Calculated properties

Crystal, Symmetry, Method, Result
BaSrAlNbO6, "I4/mmm, #139", r²SCAN, crystallographic density Dx 5.874 g/cm3; mean NN distance 2.112 angstrom; a 5.620 angstrom; lattice parameter c 15.78 angstrom; mean bond length at the Sr site for 12-fold coordination 2.808 angstrom; mean bond length at the Ba site for 12-fold coordination 2.812 angstrom
Al2BN3, "Cmc2_1, #36", GGA-PBEsol, crystallographic density Dx 3.383 g/cm3; mean NN distance 1.692 angstrom; a 8.862 angstrom; b 5.094 angstrom; lattice parameter c 4.645 angstrom; mean bond length at the Al site for 4-fold coordination 1.890 angstrom
Ge4TeS3, "Pm-3m, #221", GGA-PBE, crystallographic density Dx 4.816 g/cm3; mean NN distance 2.809 angstrom; a 5.618 angstrom; mean bond length at the S site for 6-fold coordination 2.809 angstrom; mean bond length at the Te site for 6-fold coordination 2.809 angstrom
PdAuIn8, "C222, #21", GGA-PBE, crystallographic density Dx 8.052 g/cm3; mean NN distance 2.824 angstrom; a 6.415 angstrom; b 12.20 angstrom; lattice parameter c 6.442 angstrom; mean bond length at the Au site for 8-fold coordination 2.894 angstrom